Calculated properties

Within r2SCAN, oxygen vacancy in amorphous indium–gallium–zinc oxide (In:Ga:Zn atomic ratio 1:1:2) (162-atom cell, configuration 4) (remark: a learned potential made the glass; not checked against measurements; corrected for the glass's own relaxation) is found to have an Em (long-range, from the deepest site), q = +2 of 1.26 eV.

H interstitial in amorphous In-W-Zn-O (In:W:Zn = 3:1:2) (155-atom cell, configuration 4) was studied in DD-PBE0 (remark: a learned potential made the glass; the activation energy is too high, to judge by measurements on In-Ga-Zn oxides), where its Em (long-range, from the deepest site), q = +1 equals 1.57 eV.

Within HSE06, H interstitial in amorphous In-Ga-Zn-O (In:Ga:Zn = 3:1:2) (168-atom cell, configuration 3) (remark: a learned potential made the glass; the activation energy is too high, to judge by measurements; corrected for the glass's own relaxation) is found to have an Em (long-range, from the deepest site), q = +1 of 1.35 eV.